{"compound": "cobalt cluster containing 5 atoms on alpha-cristobalite SiO2(101), single silanol density 4.9 per nm²", "method": "r²SCAN+rVV10", "remark": "this method missed its lab check; reactions weren't searched for, so a lower one may exist", "energy of a form that breaks surface bonds, relative to the lowest intact form [eV]": -0.26}